amorphous InGaZnO4 (cooled at 270 K/ps), O atom (bonded to 1 In, 1 Ga and 2 Zn; 3.57 Å from the defect) at interstitial H (charge -1; as a hydroxyl; nearest metals Ga at 2.3 Å, Ga at 2.3 Å, Zn at 2.4 Å, Zn at 2.5 Å and In at 3.2 Å) by r2SCAN (remark: such values missed their lab check; a learned potential made the glass; metals trap two of the electrons, and in HSE06 such forms are almost never as stable as charge +1; includes a lasting rearrangement of the glass) -> ¹⁷O C_Q 1.59 MHz, quadrupolar asymmetry 0.83